| Formula | Space group | System | experimental value | Functional | Remark | Result |
|---|---|---|---|---|---|---|
| Mg3P2 | P-3m1 | - | Mg3P2 (cubic, anti-Mn2O3 type, Ia-3): density = 2.06 g/cm³ | PBEsol | - | lattice parameter along the a axis 4.136 Å; lattice parameter c 6.481 Å; crystal density 2.332 g cm⁻³; average nearest-neighbour interatomic distance 2.579 Å |
| davemaoite (CaSiO₃) | No. 221 | - | CaSiO3 (wollastonite, P-1): static permittivity = 6.6 (ceramic, at 1 MHz) | r2SCAN | - | ε_s 19.9 |
| Be₂SnPbP₄ | No. 82 | - | - | PBEsol | without LO-TO splitting | highest-frequency Γ mode without LO–TO splitting 602 1/cm |
| YSc₂InN | No. 123 | -0.75% uniaxial strain along [110] | - | PET-OMAD-S (machine-learned potential) | - | frequency of the lowest Γ-point optical mode (negative values denote imaginary frequencies) 112.6 1/cm |
| CaN₂Cl₂ | No. 12 | - | - | r2SCAN+rVV10 | - | V/N 25.4 Å^3/atom |
| Sr2GaAl7 | P-4m2 | - | - | mBEEF | - | density of electronic states g(E) within roughly 0.2 eV on either side of the Fermi level 0.190 states/eV per atom |
| Ca2AsH | P-3m1 | - | - | PBEsol | - | CBM effective mass 0.67 m₀ |
| Ga2Al2P3Sb | R3m | - | - | PET-OMat-S (machine-learned potential) | - | frequency of the lowest Γ-point optical mode (negative values denote imaginary frequencies) 51.65 1/cm; average κ_L at room temperature 14.78 W m-1 K-1; κ_L (⊥ c, 300 K) 17.95 W m-1 K-1; orientation-averaged phonon thermal conductivity at room temperature for isotopically pure material 15.08 W m-1 K-1 |
| BaAuSi₃ | No. 107 | - | - | r2SCAN | - | density of electronic states g(E) within roughly 0.2 eV on either side of the Fermi level 0.229 states/eV per atom; Drude ħω_p (rms average over x, y and z) 5.007 eV; intraband plasma energy for polarisation parallel to the basal plane 5.892 eV; free-carrier plasma energy in the c direction 2.402 eV; (ρλ)_avg over directions 19.04 10⁻¹⁶ Ω m²; resistivity–mean free path product in the basal plane 14.05 10⁻¹⁶ Ω m² |
| Ca₂MgPAs | No. 36 | - | - | DD-RSH-CAM | - | calculated lowest direct band-gap energy E_dir 2.497 eV |
| CaYSeS | No. 160 | +2.4% shear strain between [0001] and [1-100] | - | PBEsol | without LO-TO splitting | highest-frequency Γ mode without LO–TO splitting 292 1/cm |
| CaPt₄Ag | No. 216 | - | - | N12-SX | - | density of electronic states g(E) within roughly 0.2 eV on either side of the Fermi level 0.379 states/eV per atom |